{"compound": "gaseous Hf(NMe2)4(OH2)", "method": "PBE0-D3(BJ)", "remark": "a species has a lower, rearranged form", "min. d(Hf-N) (central atom–ligand) [Å]": 2.046, "maximum centre–ligand Hf–N bond distance [Å]": 2.089, "d_Hf-O (central atom-ligand bond) [Å]": 2.549, "intrinsic atomic orbital partial charge on the central hafnium [e]": 1.40, "Bader partial charge on the Hf centre [e]": 2.49}
{"compound": "Al₇ScN₈", "space_group": "Cm", "system": "B at an interstitial site, atomically ordered alloy", "method": "r2SCAN with HSE06 band edges", "remark": "a lower state may be missing; the host's gap may be too narrow", "charge-state transition level (+/2+) referenced to the VBM [eV]": 3.09, "charge-state transition level (+/2+) under the CBM [eV]": 2.25, "charge-state transition level (-/+) referenced to the VBM [eV]": 4.41, "charge-state transition level (-/+) under the CBM [eV]": 0.93, "charge-state transition level (2-/-) referenced to the VBM [eV]": 4.64, "charge-state transition level (2-/-) under the CBM [eV]": 0.70}
{"compound": "gaseous Ir(OH2)", "system": "name: aquairidium", "method": "ωB97M-V//ωB97X-D3(BJ)", "remark": "not checked against measurements; a ground state's spin is unsure", "adiabatic IE [eV]": 7.08}
{"compound": "zirconium dibromide", "space_group": "R-3", "method": "rev-vdW-DF2", "remark": "not checked against measurements; has imaginary modes; open d shells are described poorly without a U", "E_form (from solid Zr and Br₂ gas) [eV per atom]": -1.5}
{"compound": "reaction Ru(dmbd)(CO)3(g) → Ru(s) + dmbd(g) + 3 CO(g)", "system": "dmbd: 2,3-dimethylbutadiene", "method": "rev-vdW-DF2", "remark": "this method missed its lab check, putting depositions too far uphill", "electronic energy change of the reaction, ΔE [eV]": 2.86, "reaction free energy at 200 °C with each gas at 1 bar [eV]": 0.55, "reaction free energy at 300 °C with each gas at 1 bar [eV]": 0.10, "reaction free energy at 400 °C with each gas at 1 bar [eV]": -0.33}
{"compound": "the aqueous cleavage of the Si-O bond of SiF3-OSiH3 (a cluster model of SiO2) by NH2O⁻", "system": "3 further explicit waters, etchant at 1 mol/L, associative path", "method": "ωB97M-V/SMD//B3LYP-D4", "remark": "this method missed its lab check", "electronic energy ΔE of the prereaction complex referenced to the free reactants [kJ/mol]": -10.3, "electronic energy of INT1 (adduct) relative to the isolated reactants [kJ/mol]": -102.1, "electronic energy of the second transition state relative to the separated reactants (Si-O forms and H transfer) [kJ/mol]": -89.4, "ΔEel(separated reactants → adduct IM2) [kJ/mol]": -169.5, "TS3 electronic energy (Si-N bond breaks, vs. free reactants) [kJ/mol]": -134.2, "Eel(INT3, adduct) − Eel(separated reactants) [kJ/mol]": -160.6}
{"compound": "clean Si(001)-(2×1) surface with rebonded SB step edges", "system": "reaction SiH3CH3(g) → SiH2CH3* + H* (dissociative adsorption) at the two atoms of the upper terrace's last dimer (bare Si and bare Si), 4.73 nm² supercell", "method": "rev-vdW-DF2//r2SCAN+rVV10", "remark": "r2SCAN+rVV10 missed its lab check on barriers; the steps were kept buckled, though a level form with spins is lower in some methods", "energy of the transition state above the separated reactants [eV]": -0.10, "reverse barrier [eV]": 1.88}
{"compound": "sellaite (magnesium fluoride)", "system": "S substitutional on F", "method": "DD-RSH-CAM", "remark": "the host's gap may be too wide; this method missed its lab check", "charge-state transition level (+/3+) referenced to the VBM [eV]": 6.00, "charge-state transition level (+/3+) under the CBM [eV]": 8.20, "charge-state transition level (0/+) referenced to the VBM [eV]": 6.28, "charge-state transition level (0/+) under the CBM [eV]": 7.93, "charge-state transition level (-/0) referenced to the VBM [eV]": 9.09, "charge-state transition level (-/0) under the CBM [eV]": 5.12}
{"compound": "amorphous-phase In₂O₃", "system": "O atom (bonded to 4 In; 3.76 Å from the defect) at an O vacancy holding two H (charge +2; as one H on metal and a hydroxyl; the missing O was bonded to 4 In; nearest metals In at 2.0 Å, In at 2.1 Å, In at 2.7 Å, In at 2.8 Å and In at 3.8 Å)", "method": "r2SCAN meta-GGA", "remark": "such values missed their lab check; a learned potential made the glass", "¹⁷O quadrupole coupling constant (C_Q) [MHz]": -2.98, "asymmetry parameter η of the electric field gradient tensor": 0.34}
{"compound": "dissociation of gaseous NiO(OH) into NiO and OH", "method": "B2GP-PLYP-D3(BJ)//ωB97X-D3(BJ)", "remark": "not checked against measurements; spin-contaminated", "D_0 [eV]": 3.78}
{"compound": "aluminum nitride", "space_group": "P6₃mc", "system": "ordered alloy with Sc substituting for 1 of 6 Al atoms, B4 parent lattice, cell formula Al₅ScN₆, cell symmetry P31m, total charge 0, shear plane (10-10), shear direction [-12-10], all other stresses zero", "method": "RPBE", "Cauchy shear stress at 1.4% shear strain [GPa]": 1.34, "Cauchy shear stress at 3.5% shear strain [GPa]": 3.31, "Cauchy shear stress at 7% shear strain [GPa]": 6.39, "Cauchy shear stress at 10.5% shear strain [GPa]": 9.08, "Cauchy shear stress at 14% shear strain [GPa]": 11.2, "Cauchy shear stress at 17.5% shear strain [GPa]": 12.8}
{"compound": "buckhornite (AuBiPb₂Te₂S₃)", "system": "r2SCAN-relaxed structure, a < c < b", "method": "r2SCAN+SOC + Boltzmann transport with a constant mean free path", "remark": "the same calculation in r2SCAN missed its lab check; without dispersion, so weakly bound layers or chains may lie too far apart; so anisotropic that a polycrystal's value can lie far from the mean; numerically unsure, as it hardly conducts in one direction", "ordinary RH (B ∥ a, B → 0, 295 K) [×10⁻¹⁰ m³/C]": -88.9, "ordinary Hall effect (OHE) coefficient in a weak b-axis magnetic field at 295 K (negative for electrons) [×10⁻¹⁰ m³/C]": 21.4, "ordinary weak-field Hall coefficient at 295 K with the field along the c axis (negative for electron-like carriers) [×10⁻¹⁰ m³/C]": -21.9, "ordinary RH at 295 K (low-field limit, directional average, negative if electron-like) [×10⁻¹⁰ m³/C]": -29.8}
{"compound": "unimolecular decomposition CuBr⁻ → Cu⁻ + Br in vacuum", "method": "ωB97M-V//ωB97X-D3(BJ)", "remark": "not checked against measurements; includes a large, rough spin-orbit shift", "energy change on dissociation at 0 K [eV]": 3.48}
{"compound": "Σ9 (7 7 10)/(-1 -1 14)[1-10] asymmetric tilt grain boundary in bcc W", "method": "RPBE", "remark": "not checked against measurements", "work of separation [J m⁻²]": 4.46}
{"compound": "the aqueous cleavage of the Si-O bond of Si(CH3)2(OH)-OSiH3 (a cluster model of a low-k organosilicate) by HF2⁻", "system": "3 further explicit waters, etchant at 1 mol/L, associative path", "method": "PBE0-D3(BJ)/SMD//B3LYP-D4", "remark": "this method missed its lab check; the change with temperature is unreliable", "per-bond log10 TST rate (rate in s⁻¹) for 1 M etchant at T = 80 °C": 0.3}
{"compound": "amorphous Ga-Zn mixed oxide with a molar Ga-to-Zn ratio of 1:1", "system": "Zn atom (neighbours O at 1.91, 1.91 and 2.00 Å; nearest metal Zn at 2.80 Å; 4.52 Å from the defect) at an O vacancy (charge +1; the missing O was bonded to 2 Ga and 1 Zn; nearest metals Ga at 1.9 Å, Zn at 1.9 Å, Ga at 2.5 Å, Zn at 3.0 Å and Ga at 3.4 Å)", "method": "HSE06 on r2SCAN geometries", "remark": "a learned potential made the glass; this form is never the stable one in HSE06", "local s spin magnetization inside the PAW sphere [electrons]": 0.002, "atomic p spin population (PAW sphere) [electrons]": 0.001, "d-orbital spin population in the atom's PAW sphere [electrons]": 0.001}